Simulation summary

| Formula | Symmetry | Case | Theory | Remark | Result |
|---|---|---|---|---|---|
| Pb2SnRuO6 | P4/mmm | under an applied pressure of 12 GPa | revPBE | - | near-Fermi-level density of states (DOS, window half-width ≈ 0.2 eV) 0.344 states/eV per atom; spin polarization near E_F -7.88 %; highest spin magnetic moment among all atomic sites 0.689 μ_B |
| Ag3AuCu2Sn2 | Pm | biaxial ε_∥ = +3%, (010) plane | PBE+D3 | - | near-Fermi-level density of states (DOS, window half-width ≈ 0.2 eV) 0.263 states/eV per atom |
| AlSb | I-4m2 | - | GGA-PBE | - | near-Fermi-level density of states (DOS, window half-width ≈ 0.2 eV) 0.399 states/eV per atom; mean carrier speed at the Fermi energy 11.35 10⁵ m/s; energy difference ΔE with respect to the zincblende phase 255.1 meV per atom |
| Pb2FeN2 | I4/mmm | - | GGA-PBEsol | - | near-Fermi-level density of states (DOS, window half-width ≈ 0.2 eV) 0.634 states/eV per atom; spin polarization near E_F -24.28 %; highest spin magnetic moment among all atomic sites 2.784 μ_B |
| Ga2NAs | P3m1 | at the lattice parameters of Ga2NP | r2SCAN meta-GGA | - | near-Fermi-level density of states (DOS, window half-width ≈ 0.2 eV) 0.061 states/eV per atom |
| Ag2Mg2CO | R3m | at the lattice parameters of Na2Mg2CO | GGA-PBEsol | - | near-Fermi-level density of states (DOS, window half-width ≈ 0.2 eV) 0.284 states/eV per atom |
| Ni3Au2Cd3 | Pmmm | under biaxial strain of +1.6% in the (001) plane, other dimensions fixed | GGA-PBEsol | doubtful | near-Fermi-level density of states (DOS, window half-width ≈ 0.2 eV) 0.442 states/eV per atom |
| Sr2TiTaO6 | P4/mmm | - | vdW-DF-cx | - | near-Fermi-level density of states (DOS, window half-width ≈ 0.2 eV) 0.198 states/eV per atom |